DFT results

Calculations on ScRb3Sb2 [Ibam] with r2SCAN+rVV10 yield a mean Bader basin volume (Rb) of 34.0 Å³, a mean Bader basin volume (Sc) of 14.3 Å³ and a mean Bader basin volume (Sb) of 66.2 Å³.
With r2SCAN, we obtain for Ti5Fe4Ni [P4/mmm] a reflectance (450 nm) of 51 %, a reflectance (550 nm) of 51 %, a reflectance (633 nm) of 54 % and a reflectance (650 nm) of 54 %.
With r2SCAN, we obtain for Ga2InMg [P4/mmm] a field gradient's asymmetry (Ga) of 0.63, a quadrupole coupling size (Ga) of 10.2 MHz and a highest NQR line (Ga) of 5.44 MHz.
With r2SCAN, we obtain for In3Pd4Ti [P4/mmm] a states at the Fermi level per eV per atom of its element (Ti 3d) of 1.81, a states at the Fermi level per eV per atom of its element (Pd 4d) of 0.26, a states at the Fermi level per eV per atom of its element (In 5s) of 0.074 and a states at the Fermi level per eV per atom of its element (In 5p) of 0.36.
Calculations on CuMnLaGe2 [I-4m2] with r2SCAN yield a mean Bader basin volume (La) of 22.0 Å³, a mean Bader basin volume (Mn) of 13.9 Å³, a mean Bader basin volume (Cu) of 15.3 Å³ and a mean Bader basin volume (Ge) of 21.7 Å³.
Calculations on half-Heusler BiCuMg [F-43m] with r2SCAN yield a calculated band gap of 0.00 eV.
With r2SCAN, we obtain for SrCu4Ga4 [I4/m] a unscreened plasma energy of free electrons of 3.27 eV, a least unscreened plasma energy over polarisations of 2.66 eV, a lowest plasmon of 12.30 eV, a plasmonic quality −ε1/ε2 at 633 nm of 0.12, a sunlight absorbed by an opaque piece of 37 % and a daylight through a 10 nm film of 15 %.
Calculations on IrNi2Ba [R3m] with r2SCAN yield a resistivity times mean free path along worst axis of 227 ×10⁻¹⁶ Ω m² and a spin polarisation of current of 82 %.
Calculations on C8H8N6NiS2 [P2_1/c] with r2SCAN+rVV10 yield a quadrupole coupling size (S) of 35.4 MHz and a highest NQR line (S) of 17.8 MHz.
Calculations on ZnSrP [Pnma] with r2SCAN yield a states at the Fermi level of 0.38 per eV per atom.
With r2SCAN, we obtain for IrMo3Ta4 [Pmmm] a nearest neighbours (Ta–Mo) of 2.73 Å and a nearest neighbours (Ta–Ir) of 2.78 Å.
Calculations on Cd5AuLi6 [Immm] with r2SCAN yield a nearest neighbours (Li–Au) of 2.70 Å and a nearest neighbours (Li–Cd) of 2.78 Å.
Calculations on InZrY2N [P4/mmm] with r2SCAN yield a colour CIELAB (L*) of 77, a colour CIELAB (a*) of -2, a colour CIELAB (b*) of -1 and a colour CIELAB (C*) of 2.
With r2SCAN, we obtain for Co9Ge4B2 [I-42m] a resistivity times mean free path along worst axis of 36.3 ×10⁻¹⁶ Ω m² and a spin polarisation of current of 78 %.
With r2SCAN, we obtain for Al5ZnBa2 [Cmcm] a site moments (Zn) of 0.04 μB.
Calculations on CuCa [Cmcm] with r2SCAN yield a nearest neighbours (Cu–Cu) of 2.45 Å and a nearest neighbours (Ca–Cu) of 2.99 Å.
Calculations on V2Zr2GeSi [P4mm] with r2SCAN yield a states at the Fermi level per eV per atom of its element (Zr 4d) of 0.46, a states at the Fermi level per eV per atom of its element (V 3d) of 0.71, a states at the Fermi level per eV per atom of its element (Ge 4s) of 0.003, a states at the Fermi level per eV per atom of its element (Ge 4p) of 0.056 and a states at the Fermi level per eV per atom of its element (Si 3p) of 0.048.
With r2SCAN+rVV10, we obtain for Ca2CeBr6 [C2/m] a magnetisation of 0.078 T.
With r2SCAN, we obtain for RuIr2Ga4 [I4/mmm] a volume of 15.1 Å³/atom.
Calculations on Ra3SrCa2Mo2O12 [P-4m2] with r2SCAN yield a hole mass (in the ab plane) of 2.7 m_e and a hole mass (along c) of 2.8 m_e.
Calculations on Pt3Y2P [Fmmm] with r2SCAN yield a volume of 19.8 Å³/atom.
With HSE06, we obtain for BiSbOS2 [P4/nmm] a calculated least direct gap of 0.48 eV, a calculated band gap with spin-orbit coupling of 0.35 eV and a calculated least direct gap with spin-orbit coupling of 0.35 eV.
Calculations on Ga2ZnPd4Fe [P4/mmm] with r2SCAN yield a nearest neighbours (Fe–Pd) of 2.64 Å, a nearest neighbours (Pd–Ga) of 2.64 Å and a nearest neighbours (Pd–Zn) of 2.65 Å.
With r2SCAN+rVV10, we obtain for KI4 [P1] a states at the Fermi level of 0.15 per eV per atom.